Calculated properties

an O vacancy with added 2 H near the interface of amorphous Al2O3 on monolayer MoS2, 1.5 Å into the amorphous Al2O3 from interface 1 | HSE06+D3(BJ) (remark: one site in one model; includes a wider rearrangement of the stack; a lower structure may be missing; not checked against measurements) | binding energy (positive if bound) relative to 2 separate atoms of interstitial H 6.5 Å into the amorphous Al2O3 (Fermi level at the CBM of monolayer MoS2) 0.36 eV
reaction Ru(acac)2(CO)2* → Ru(CH3C(O)CHC(CH2)O)(acac)(CO)2* + H* on Ru(10-15) precovered with 8.9 H per nm², 1.69 nm² cell, acac: acetylacetonate | optB88-vdW//rev-vdW-DF2 (remark: the same calculation in rev-vdW-DF2 missed its lab check on clean surfaces' barriers; any barrier to entering the layer is left out) | E_a,app (from the gas-phase reactant) -1.65 eV
wurtzite aluminum nitride in P6_3mc, No. 186, complex formed by a germanium substitutional on aluminum and a hafnium substitutional on aluminum, charge +1, spin 1/2, about C1 symmetry, nucleus: Al with 4 N at 1.88 to 1.90 Å, 5.3 Å from the atom with the most spin | PBEsol on HSE06 geometries (remark: this charge is never the stable one; the isotropic part lacks core polarization) | isotropic ²⁷Al HFCC 21.1 MHz | ²⁷Al dipolar hyperfine coupling b (A_∥ = a_iso + 2b) 0.88 MHz
cation-codoped polar orthorhombic Hf0.5Zr0.5O2 containing Sc (9.38% of cation sites) and V (9.38% of cation sites), cell relaxed to zero stress, single Hf13Zr13Sc3V3O64 SQS, lowest-energy polarization inversion path found with no imposed uniformity, 32 f.u. | DFT (LDA) (remark: not checked against measurements) | activation barrier for ferroelectric switching 15.8 meV per formula unit
β-Si3N4(0001) with NH2 and NH coverages of 6.0 and 6.0 nm⁻², band of the rock of NH2 bonded to Hf (one mode per cell) at the reacting site before the step N-H* + N-Hf(NH2)3* → (N)2Hf(NH2)2* + NH3 (earlier: HfCl4 binds at N-H and loses Cl as HCl, then NH3 replaces the grafted group's Cl with NH2, releasing HCl (three times)), cell covering 1.5 square nanometres | r2SCAN+rVV10 (remark: not checked against measurements; less sure, as it couples to atoms that were held) | IR band intensity per simulation cell (electric field along the surface normal) 11 km/mol
α-cristobalite SiO2(101) with a single-silanol density of 4.9 nm⁻², band of the bend of OH bonded to Si (mixed with the Si-O stretch of OH bonded to Si; motion of the slab's own bonds; the lower in wavenumber of 2 such; one mode per cell) at the reacting site before the step O-SiMe3* + ZrCl4 → O-ZrCl3* + SiMe3Cl (earlier: SiMe3(NMe2) binds at O-H and loses NMe2 as HNMe2), cell covering 1.6 square nanometres | DFT-PBEsol (remark: not checked against measurements; rough, from few k-points) | IR intensity per cell summed over both in-plane directions 44 km/mol
amorphous In-Ga-Zn oxide (In:Ga:Zn = 2:1:3), Ga atom (bonded to 5 O; 2.66 Å from the defect) at an O vacancy with one H 3.6 Å away (charge -1; as H on metal; the missing O was bonded to 1 In, 2 Ga and 1 Zn; the metals nearest to the vacant site are Ga at 1.3 Å, In at 1.7 Å, Zn at 2.7 Å, Ga at 3.1 Å and Zn at 3.3 Å) | HSE06 on r2SCAN geometries (remark: such values missed their lab check; a learned potential made the glass; metals trap two of the electrons, and in HSE06 such forms are almost never as stable as charge +1) | ⁷¹Ga quadrupole coupling constant (C_Q) 26.0 MHz
the reaction AlH(CH3)2* → Al(CH3)2* + H* on Al-terminated NiAl(100) | harmonic transition-state theory on r2SCAN+rVV10//rev-vdW-DF2 (remark: the same calculation in rev-vdW-DF2 missed its lab check on barriers) | log10 of the forward rate coefficient in s⁻¹ at 200 °C 8.3 | log10 of the forward rate coefficient in s⁻¹ at 300 °C 9.2 | log10 of the forward rate coefficient in s⁻¹ at 400 °C 9.9 | log10 k_b (s⁻¹ per site, unit coverages) at 300 °C 8.2 | log10 of the reaction probability per incident gas molecule at 300 °C 0.0
monoclinic hafnium oxide, complex formed by a titanium substitutional on hafnium and interstitial nitrogen, M_tot = 0 μ_B at q = +3, M_tot = 1 μ_B at q = +2, metastable state at q = +3 | DFT-HSE06 (remark: from an extrapolated curve; such barriers missed their lab check, and real ones can be far lower) | classical barrier to electron trapping by the defect in charge state +3, from configuration-coordinate curves 1.78 eV
In in place of one Mo atom 0.1 Å below the Mo/Si-terminated tetragonal MoSi2(110) surface, In relaxes off the site | rev-vdW-DF2 | height of In relative to the top atomic plane of the clean surface 1.12 Å | deviation of the indium atom from the regular lattice position 1.22 Å | minimum In–Si interatomic distance 2.93 Å | QTAIM charge of In 0.35 e | maximum displacement of the host atoms 0.10 Å
orthorhombic dimolybdenum carbide in Pbcn, No. 60, Ag_i migration, a < c < b | DFT-r2SCAN | QTAIM charge of Ag in the ground-state configuration -0.33 e | magnetic moment of Ag in the lowest-energy state 0 Bohr magnetons | relaxation volume Ω_rel of the lowest-energy state 18.8 Å^3 | nearest silver-carbon separation in the lowest-energy state 2.37 Å | nearest silver-molybdenum separation in the lowest-energy state 2.45 Å
bilayer of GaSe-type GaInSe2 (Se-Ga-In-Se from the bottom) on GaSe-type GaInSe2 (Se-In-Ga-Se from the bottom) in AbbA CbbC stacking, sites labeled bottom to top, uppercase for anions and lowercase for cations | DFT (LDA) (remark: not checked against measurements) | ΔE w.r.t. AbbA BaaB stacking -8.98 meV per unit cell | van der Waals gap (distance between facing atomic planes) 2.907 Å | interlayer shear mode (SM) frequency for rigid layers 17.1 cm⁻¹ | rigid-layer LBM frequency 23.7 cm⁻¹
tetragonal titanium trialuminide in I4/mmm, No. 139, Cl on Al's site near Al on Ti's site, Al3Ti-type structure | DFT-r2SCAN | displacement of the Cl atom from the nearest ideal Al lattice site 0.18 Å
gaseous IrFCl, name: chlorofluoroiridium | binary-encounter-Bethe (BEB) theory on G0W0 levels//ωB97X-D3(BJ) (remark: not checked against measurements) | total ionization cross section at an incident electron energy of 12 eV 0.239 Å² | total ionization cross section at an incident electron energy of 15 eV 1.27 Å² | total ionization cross section at an incident electron energy of 20 eV 3.51 Å² | total ionization cross section at an incident electron energy of 30 eV 6.61 Å² | total ionization cross section at an incident electron energy of 50 eV 9.24 Å² | total ionization cross section at an incident electron energy of 70 eV 9.93 Å²
cyclo[C(CH2)CCHCHCH]* → cyclo[C(CH2)CCCHCH]* + H* on the Al-terminated D0_23-ZrAl3(110) surface | r2SCAN+rVV10//rev-vdW-DF2 (remark: the same calculation in rev-vdW-DF2 missed its lab check) | intrinsic activation energy of the surface step, from the adsorbed reactant 1.25 eV
aqueous-phase oxidation of Cd(OH)(H2O)2-TeH (a model cluster for CdTe) with H2O2 at the Cd-Te bond, extra explicit H2O: 3, etchant: 1 mol/L, reaction type: multistep oxidation | ωB97M-V/SMD//B3LYP-D4 (remark: this method missed its lab check; B3LYP-D4 and ωB97M-V disagree, so the saddle may be misplaced; probably too high, as this functional overestimates saddles with a long O-O bond; the metal has fewer neighbors than in many solids, so may react far more easily than its film; the metal may hold too few waters; ωB97M-V's barriers on metals are below measured ones) | ΔG‡ component at 25 °C from the electronic energy in vacuum 69.7 kJ mol⁻¹ | continuum solvation contribution to the Gibbs energy of activation at 25 °C 28.3 kJ mol⁻¹ | zero-point energy contribution to the Gibbs free energy of activation at 25 °C -4.5 kJ mol⁻¹ | thermal enthalpy correction to ΔG‡ (excluding ZPE) at 25 °C -3.2 kJ mol⁻¹ | entropic contribution (−TΔS‡) to the Gibbs free energy of activation at 25 °C 10.6 kJ mol⁻¹
BP:C (F-43m, [C] = 2.7×10²¹ cm⁻³, 6.25% of the B sublattice), neutral dopants arranged periodically, fixed undoped r2SCAN cell, without spin-orbit interaction | HSE06 on r2SCAN geometries (remark: not checked against measurements) | ε_F − ε_c for rigid undoped-host bands at matched electron concentration 0.476 eV | DOS at the Fermi level in the rigid-band approximation (undoped host, same electron density) 9.5e+21 per eV per cm³
a Si dangling bond (backed by three O) near the interface of SiO2 on Si(001) (model 3), 3.6 Å into the amorphous SiO2 from interface 2, total charge 0, reaction: Si-H + NH3 → Si-NH2 + H2 | HISS (remark: one path at one site in one model; an end point may not be fully relaxed; the reactants have a lower arrangement; not checked against measurements) | energy of the initial state with respect to a lone neutral passivated site and a free NH3 molecule 0.15 eV
orthorhombic disilicon dinitride oxide in Cmc2_1, No. 36, complex formed by a nitrogen antisite on the oxygen site and an oxygen antisite on the nitrogen site, charge -1, spin 1/2, about C1 symmetry, nucleus: Si with 1 O at 1.61 Å and 2 N at 1.75 Å, with the most spin | PBEsol on HSE06 geometries (remark: this charge is never the stable one) | atomic spin population (Voronoi partitioning) 0.591 electrons
V_O + 2 H near the a-HfO2/a-SiO2 interface, a-SiO2 side of interface 1, d = 1.5 Å | DFT-HSE06 (remark: one site in one model; includes a wider rearrangement of the stack; this method missed its lab check) | defect level (+2/0) above E_V of a-HfO2 3.22 eV
GaAlSb2 in P-4m2, interstitial Cl, an ordered alloy | r2SCAN+rVV10 | Q_Bader(Cl), q = +1 -0.80 e | Q_Bader(Cl), q = -1 -0.97 e
cubic iridium in Fm-3m, No. 225, brittle cleavage on a (100) plane containing an interstitial hydrogen layer, hydrogen sheet concentration 13.54/nm², equivalent to 1 in each primitive planar cell, neutral supercell, split at an interlayer distance of 1.92 Å | PBEsol on rescaled r2SCAN geometries (remark: not checked against measurements) | W_sep(with H) − W_sep(pure) per H atom for rigid cleavage -1.95 eV | σ_max of the rigid traction–separation curve (estimated at the r²SCAN peak position) 23.8 GPa | relative change in peak traction compared with the pure crystal, estimated at the r2SCAN peak opening -52.4 %
amorphous In-Ga oxide (In:Ga = 2:1), In atom (bonded to 5 O; 3.90 Å from the defect) at an O vacancy (charge +2; the missing O was bonded to 4 In; nearest metals In at 2.3 Å, In at 2.4 Å, In at 2.5 Å, In at 2.8 Å and In at 3.0 Å) | LAK on r2SCAN geometries (remark: such values missed their lab check, which had only other elements; a learned potential made the glass) | ¹¹⁵In NQCC (C_Q) -110 MHz
H_i near a-SiO2 on β-Ga2O3(-201), 1.5 Å from interface 2 in a-SiO2, bonded to 1 O for q = +1 and to 1 Ga for q = -1 | HISS (remark: one site in one model; the H stays a proton, with its electrons on the stack's own atoms; the same calculation in HSE06 missed its lab check) | U_eff = E(q+1) + E(q−1) − 2E(q) at q = 0 -1.75 eV
the first transition state in the aqueous oxidation of the Si-Si bond of Si(OH)2-Si on an edge of a ten-atom cage cut from silicon and capped with H, as on a (100) face (a cluster model of silicon) by H2SO5, 3 further explicit waters, etchant at 1 mol/L, its parts already together, multistep oxidation; at this point: Si-O forms and H transfer | ωB97M-V/SMD//B3LYP-D4 | Wiberg bond order between the central Si and the leaving Si 0.89 | net atomic charge of the silicon centre from intrinsic atomic orbitals 1.13 e | intrinsic atomic orbital (IAO) charge of the departing silicon -0.03 e | Si-O WBO (bond being formed) 0.26
ferroelectric LiNbO3 in R3c, Rh on Nb's site | DD-RSH-CAM (remark: less sure for a partly filled d or f shell; a lower state may be missing) | (−2/−3) defect level above the top of the valence band 4.97 eV | (−2/−3) defect level below the bottom of the conduction band 1.22 eV
cubic purple plague in Fm-3m, No. 225, unsupported (111) film with a thickness of 1.73 nm, made, 15 atomic planes, both surfaces ending in Al 0.87 Å above the adjacent Au plane as cut, current in the [10-1] direction at 300 K, from atomic-sphere projections | DFT-r2SCAN | layer-resolved ballistic conductance fraction (layer 1 from the top, Al plane) 4.5 % | layer-resolved ballistic conductance fraction (layer 2 from the top, Au plane) 13.1 % | layer-resolved ballistic conductance fraction (layer 3 from the top, Al plane) 3.8 % | layer-resolved ballistic conductance fraction (layer 4 from the top, Al plane) 3.7 % | layer-resolved ballistic conductance fraction (layer 5 from the top, Au plane) 11.8 % | layer-resolved ballistic conductance fraction (layer 6 from the top, Al plane) 3.6 %
Ga3AlP4 in P-43m, Ta on Ga's site, an ordered alloy | DFT-HSE06 (remark: a charge may not be stable) | minimum stable charge state -1 e
Ni(111) with a single adatom, reaction Ni(CH3COO)* → Ni(CH3COO)(g) at the added Ni atom (originally bonded to 3 Ni), simulation cell with a 1.30 nm² cross-section parallel to the surface | RPBE//r2SCAN+rVV10 (remark: not checked against measurements) | E_des(etch product) 2.47 eV
amorphous-phase Zr2Al2O7, reaction Zr-O + HBr → Zr-Br + H-O of one molecule with one Zr-O bond, arithmetic mean across 3 typical bonds | rev-vdW-DF2 on r2SCAN+rVV10 geometries (remark: the same calculation in r2SCAN+rVV10 missed its lab check on reaction energies; a learned potential made the glass; the search is unsure in glasses with a metal; at some sites the attacked bond doesn't fully break) | energy of the product minus that of the free molecule plus the empty glass 3.02 eV
amorphous In-Ga-O with In:Ga = 1:1, Ga atom (bonded to 4 O; 3.26 Å from the defect) at interstitial H (charge -1; as a hydroxyl; nearest metals Ga at 2.4 Å, In at 2.5 Å, In at 2.6 Å, Ga at 3.1 Å and In at 3.2 Å) | DFT-r2SCAN (remark: such values missed their lab check; a learned potential made the glass; metals trap two of the electrons, and in HSE06 such forms are almost never as stable as charge +1; includes a lasting rearrangement of the glass) | ⁷¹Ga quadrupole coupling constant (C_Q) -18.1 MHz | η (EFG) 0.62
PhMe adsorbed on Mo(110) | detailed balance with unit sticking on optB88-vdW//rev-vdW-DF2 (remark: the same calculation in rev-vdW-DF2 missed its lab check on binding energies) | log10 of the desorption rate constant in s⁻¹ at 400 °C 0.1